First-principles data

compound; symmetry; case; functional; result
Y4ScN4; #87; -; r2SCAN; A({001})/A_total from the Wulff construction 29.4 %
Rb2Zn3SiAs4; #72; -; r2SCAN+rVV10; "shear modulus 22 GPa; Young's modulus E 55 GPa"
Na2Cu3Ge4O12; #2; -; r2SCAN; bulk elastic modulus 64 GPa
Ca4Zr3O10; #61; (001) slab; r2SCAN; surface energy 0.97 J/m2